First-principles data

Co3Pd5 (space group P4/mmm) by LDA -> magnetic moment 0.92 μB per atom
Pb2Nd2ZnW2O12 (space group R-3) by HSE06 -> magnetic moment 0.32 μB per atom